Simulation summary

1. aminated monoclinic HfO2(001) (bridging NH2: 3.8 nm⁻², bridging OH: 3.8 nm⁻²), surface N atom (bonded to 2 H and 2 Hf, and to Hf of the adsorbate; donating an H bond to Cl; 0.1 Å above the adsorbate-free surface's top heavy atom) beside intact adsorbed HfCl4, at a coverage of 0.95/nm²: r²SCAN on r²SCAN+rVV10 geometries (remark: the surface is metastable, as it has a lower form) Bader charge on N in the ground state -1.50 e, q_Bader(N) with the core hole (hole charge included) -1.39 e
2. Si3N4(0001) (β phase, OH: 6.0 nm⁻², NH: 6.0 nm⁻²), N atom (in C11H24HfN3; bonded to 2 C and Hf; N-C 1.45 Å, N-Hf 2.12 Å) of reacted HfCp(NMe2)3 (turned into C11H24HfN3 (with H from the slab, on O)), at a coverage of 0.67/nm²: r²SCAN on r²SCAN+rVV10 geometries (remark: the surface is metastable, as it has a lower form; other products may be lower) Bader charge on N in the ground state -1.27 e, q_Bader(N) with the core hole (hole charge included) -1.20 e, Bader electron gain ΔN of the adsorbate in response to core ionization (overestimates the transferred charge) 0.10
3. aluminum nitride, Sc_Al–Hf_Al complex, charge +1, atom: N with 2 Al at 1.88 to 1.89 Å, 1 Hf at 2.01 Å and 1 Sc at 2.10 Å, 2.0 Å from the defect: r2SCAN ground-state Bader charge of N -2.04 e, shift in the QTAIM atomic charge of N from its value in the defect-free crystal 0.36 e
4. bare Mo(110) slab, N atom (bonded to 2 C and Hf) of intact adsorbed Hf(NEtMe)4, at a coverage of 0.65/nm²: r²SCAN on r²SCAN+rVV10 geometries (remark: the hole is probably overscreened in this small cell; a charge-transfer final state, so the main line may lie higher) q_Bader(N) with the core hole (hole charge included) -1.20 e, Bader electron gain ΔN of the adsorbate in response to core ionization (overestimates the transferred charge) 0.68
5. Si(100)-(2×1), with one OH and one H on each dimer, and every OH on the same side of the row, N atom (in a molecule with no bond to the surface; bonded to 3 C; one of 2 alike) of intact adsorbed 1,3-dimethylimidazol-2-ylidene, coverage 0.85 per nm²: r²SCAN on r²SCAN+rVV10 geometries (remark: the surface is metastable, as it has a lower form; at best metastable, as a reacted form is lower; less sure, as electrons probably drifted into a level that the hole pulls down) q_Bader(N) with the core hole (hole charge included) -1.22 e, Bader electron gain ΔN of the adsorbate in response to core ionization (overestimates the transferred charge) 0.16
6. hydroxylated α-Al2O3(0001), with 15.3 bridging OH per nm², N atom (in a molecule with no bond to the surface; bonded to 2 H and C; accepting an H bond from O, donating an H bond to O) of intact adsorbed BuNH2, coverage 0.73 per nm²: r²SCAN on r²SCAN+rVV10 geometries Bader charge on N in the ground state -1.20 e, q_Bader(N) with the core hole (hole charge included) -1.19 e, Bader electron gain ΔN of the adsorbate in response to core ionization (overestimates the transferred charge) 0.10
7. bare Co(0001) slab, N atom (bonded to 3 Si, and to Co of the surface) of intact adsorbed trisilylamine, at a coverage of 1.19/nm²: r²SCAN on r²SCAN+rVV10 geometries (remark: at best metastable, as a reacted form is lower) Bader charge on N in the ground state -2.21 e, q_Bader(N) with the core hole (hole charge included) -1.73 e, Bader electron gain ΔN of the adsorbate in response to core ionization (overestimates the transferred charge) 0.90
8. magnesium oxide, N_O–F_O complex, charge 0, atom: N with 6 Mg at 2.04 to 2.08 Å, part of the defect: r2SCAN ground-state Bader charge of N -2.30 e
9. bare Ta(110) slab, N atom (in C6H18HfN3; bonded to 2 C and Hf) of the adsorbed product of the step Hf(NMe2)4 → Hf(NMe2)3* + NMe2*, at a coverage of 0.81/nm²: r²SCAN on r²SCAN+rVV10 geometries (remark: the product may have lower forms) Bader charge on N in the ground state -1.30 e
10. sinoite (disilicon dinitride oxide), P_Si–P_Si complex, charge state -2: r2SCAN Bader atomic charge at a single N site (distance to defect centre: 3.7 Å) -2.32 e, Bader atomic charge at a single N site (distance to defect centre: 4.1 Å) -2.25 e, Bader atomic charge at a single N site (distance to defect centre: 4.5 Å) -2.30 e, Bader atomic charge at a single Si site (distance to defect centre: 4.7 Å) 3.08 e
11. cobalt disilicide in Fm-3m, brittle cleavage along a (111) sheet of N solutes occupying Si lattice sites, C1 fluorite type, N density 2.05 nm⁻² (1/4 planar primitive cells), cell kept neutral, split between atomic planes 1.53 Å apart, Si as the outermost layer on each side, N ending up on the relaxed post-cleavage surface: r2SCAN (remark: r2SCAN probably overstates the clean faces' magnetism) N Bader charge -1.26 e, nearest N–Co separation 1.779 angstrom, signed perpendicular distance Δz of N above the outermost atom of the host -0.29 angstrom
12. bare GaN(10-10), surface N atom (bonded to 3 Ga, and to C of the adsorbate; 0.1 Å above the adsorbate-free surface's top heavy atom) beside intact adsorbed hexafluoroacetylacetone (enol), coverage 1.01 per nm²: r²SCAN on r²SCAN+rVV10 geometries (remark: at best metastable, as a reacted form is lower) Bader charge on N in the ground state -1.39 e, q_Bader(N) with the core hole (hole charge included) -1.23 e
13. bare TiN(100), N atom (in C4H12NSi; bonded to H, C and Si, and to Ti of the surface) of the adsorbed product of the step SiH2(NHtBu)2 → SiH2(NHtBu)* + NHtBu*, coverage 0.86 per nm²: r²SCAN on r²SCAN+rVV10 geometries (remark: the program warned about the relaxation's electronic state; the product may have lower forms; the hole is probably overscreened in this small cell) q_Bader(N) with the core hole (hole charge included) -1.44 e, Bader electron gain ΔN of the adsorbate in response to core ionization (overestimates the transferred charge) 0.55
14. c-boron nitride, H_i–Mg_B complex, charge -2, atom: N with 3 B at 1.46 to 1.52 Å and 1 Mg at 1.85 Å, 1.9 Å from the defect: r2SCAN ground-state Bader charge of N -2.24 e, shift in the QTAIM atomic charge of N from its value in the defect-free crystal -0.05 e
15. gold in Fm-3m, point defect N_i, most favorable position, N 4-fold coordinated by Au: r2SCAN N Bader charge -0.74 e, Bader atomic volume of nitrogen 9.1 Å³
16. monoclinic HfO2(010) between TiN(001) electrodes with 7.5 more O per nm², N atom (bonded to 5 Ti at 1.95 to 2.42 Å; 2.9 Å from the defect's centre; 0.3 Å into the electrode from the electrode's outer plane) at O on N's site (0.3 Å into the electrode from the electrode's outer plane) in a stack: r2SCAN (remark: one small model of the interface) Bader charge on N in the ground state -1.56 e